YGaN₂ (P3m1), (112̄0) facet, 3.5 Å thick layer by HSE06 => ionization energy 4.19 eV
Np₂NSb (R3̄m), C_N defect, doped with 14.3% carbon by PBEsol+SOC => density of states within about 0.4 eV of the Fermi level 2.156 states/eV per atom, net spin moment of the cell 42.04 μB, largest spin moment on one atom 2.877 μB, largest orbital moment on one atom, in size 2.388 μB